Calculated properties

Within r2SCAN, the (110) facet of TiCo2Hg in Fm-3m (slab thickness = 4.3 Å) is found to have a density of states within about 0.2 eV of the Fermi energy of 0.933 states/eV per atom.